Calculated properties

[r²SCAN+SOC] KNaTiO3 (C2/c, no. 15), hole carriers: highest power factor normalised by the relaxation time at room temperature = 9.1 ×10¹⁰ W/(m K² s), highest power factor normalised by the relaxation time at 600 K = 22 ×10¹⁰ W/(m K² s), highest power factor normalised by the relaxation time at 900 K = 31 ×10¹⁰ W/(m K² s)
[r²SCAN+SOC] Hf2N2S (Immm, no. 71), electrons in the conduction band: highest power factor normalised by the relaxation time at room temperature = 17 ×10¹⁰ W/(m K² s), highest power factor normalised by the relaxation time at 600 K = 49 ×10¹⁰ W/(m K² s), highest power factor normalised by the relaxation time at 900 K = 80 ×10¹⁰ W/(m K² s)
[HSE06+SOC] TeSe3O9 (Cc, no. 9), hole carriers (remark: The holes are so heavy that they may hop rather than move in bands, which the calculation assumes): highest power factor normalised by the relaxation time at room temperature = 4.6 ×10¹⁰ W/(m K² s), highest power factor normalised by the relaxation time at 600 K = 3.3 ×10¹⁰ W/(m K² s), highest power factor normalised by the relaxation time at 900 K = 3.0 ×10¹⁰ W/(m K² s)
[HSE06+SOC] RbAuTe (Pmma, no. 51), electrons in the conduction band: highest power factor normalised by the relaxation time at room temperature = 4.0 ×10¹⁰ W/(m K² s), highest power factor normalised by the relaxation time at 600 K = 11 ×10¹⁰ W/(m K² s), highest power factor normalised by the relaxation time at 900 K = 19 ×10¹⁰ W/(m K² s)
[HSE06+SOC] Li5NBr2 (Immm, no. 71), hole carriers (remark: The holes are so heavy that they may hop rather than move in bands, which the calculation assumes): highest power factor normalised by the relaxation time at room temperature = 18 ×10¹⁰ W/(m K² s), highest power factor normalised by the relaxation time at 600 K = 22 ×10¹⁰ W/(m K² s), highest power factor normalised by the relaxation time at 900 K = 23 ×10¹⁰ W/(m K² s)
[HSE06+SOC] Na2ZrSe3 (C2/m), holes: peak thermoelectric power factor per relaxation time at 600 K for a thermopower magnitude of 100 μV/K or more = 16 ×10¹⁰ W/(m K² s)
[r²SCAN+SOC] AgAlSiSe4 (I-4, no. 82), electrons in the conduction band: highest power factor normalised by the relaxation time at room temperature = 7.9 ×10¹⁰ W/(m K² s), highest power factor normalised by the relaxation time at 600 K = 26 ×10¹⁰ W/(m K² s), highest power factor normalised by the relaxation time at 900 K = 44 ×10¹⁰ W/(m K² s)
[r²SCAN+SOC] Ag3Sc3ZrS8 (R-3m, no. 166), electrons in the conduction band (remark: The undoped crystal's own electrons and holes change the coefficient by 10 μV/K or more up to 10¹⁸ per cm³ at 900 K, and the second set's often at heavier doping and lower temperature too. Those values hang on the gap, and on giving electrons and holes the same relaxation time. r2SCAN usually makes a gap too narrow. HSE06 gives these bands a gap of 2.13 eV): highest power factor normalised by the relaxation time at room temperature = 22 ×10¹⁰ W/(m K² s), highest power factor normalised by the relaxation time at 600 K = 53 ×10¹⁰ W/(m K² s), highest power factor normalised by the relaxation time at 900 K = 72 ×10¹⁰ W/(m K² s)
[r²SCAN+SOC] antiperovskite Sm3AlC, electrons in the conduction band (remark: The undoped crystal's own electrons and holes change the coefficient by 10 μV/K or more up to 10²¹ per cm³ at 300 K, up to 10²¹ at 600 K and up to 10²¹ at 900 K, and the second set's often at heavier doping and lower temperature too. Those values, of which some even have their sign reversed, hang on the overlap, and on giving electrons and holes the same relaxation time. r2SCAN can close a real gap): highest power factor normalised by the relaxation time at room temperature = 10 ×10¹⁰ W/(m K² s), highest power factor normalised by the relaxation time at 600 K = 17 ×10¹⁰ W/(m K² s), highest power factor normalised by the relaxation time at 900 K = 13 ×10¹⁰ W/(m K² s)
[r²SCAN+SOC] Tl2SiSe3 (P-1, no. 2), hole carriers: peak thermoelectric power factor per relaxation time at room temperature for a thermopower magnitude of 100 μV/K or more = 11 ×10¹⁰ W/(m K² s)
[r²SCAN+SOC] HP2-SiS2, electrons in the conduction band: highest power factor normalised by the relaxation time at room temperature = 6.7 ×10¹⁰ W/(m K² s), highest power factor normalised by the relaxation time at 600 K = 15 ×10¹⁰ W/(m K² s), highest power factor normalised by the relaxation time at 900 K = 22 ×10¹⁰ W/(m K² s)
[r²SCAN+SOC] C4H12F2Ga2N2O8P2 (P-1, no. 2), hole carriers (remark: The holes are so heavy that they may hop rather than move in bands, which the calculation assumes): highest power factor normalised by the relaxation time at room temperature = 8.3 ×10¹⁰ W/(m K² s), highest power factor normalised by the relaxation time at 600 K = 10 ×10¹⁰ W/(m K² s), highest power factor normalised by the relaxation time at 900 K = 10 ×10¹⁰ W/(m K² s)
[r²SCAN+SOC] K2PtTe2 (Immm), holes (remark: The undoped crystal's own electrons and holes change the coefficient by 10 μV/K or more up to 10¹⁹ per cm³ at 900 K, and the second set's often at heavier doping and lower temperature too. Those values, of which some even have their sign reversed, hang on the gap, and on giving electrons and holes the same relaxation time. r2SCAN usually makes a gap too narrow. HSE06 gives these bands a gap of 1.39 eV): highest power factor normalised by the relaxation time at room temperature = 34 ×10¹⁰ W/(m K² s), highest power factor normalised by the relaxation time at 600 K = 62 ×10¹⁰ W/(m K² s), highest power factor normalised by the relaxation time at 900 K = 75 ×10¹⁰ W/(m K² s)
[HSE06+SOC] TlC4O2F2 (P-1, no. 2), electrons in the conduction band: highest power factor normalised by the relaxation time at room temperature = 4.8 ×10¹⁰ W/(m K² s), highest power factor normalised by the relaxation time at 600 K = 11 ×10¹⁰ W/(m K² s), highest power factor normalised by the relaxation time at 900 K = 14 ×10¹⁰ W/(m K² s)
[r²SCAN+SOC] NaHgPO4 (Cmcm), holes: highest power factor normalised by the relaxation time at room temperature = 24 ×10¹⁰ W/(m K² s), highest power factor normalised by the relaxation time at 600 K = 37 ×10¹⁰ W/(m K² s), highest power factor normalised by the relaxation time at 900 K = 40 ×10¹⁰ W/(m K² s)
[HSE06+SOC] Rb2S2 (P-62m), electrons: peak thermoelectric power factor per relaxation time at room temperature for a thermopower magnitude of 100 μV/K or more = 5.1 ×10¹⁰ W/(m K² s), peak thermoelectric power factor per relaxation time at 600 K for a thermopower magnitude of 100 μV/K or more = 20 ×10¹⁰ W/(m K² s)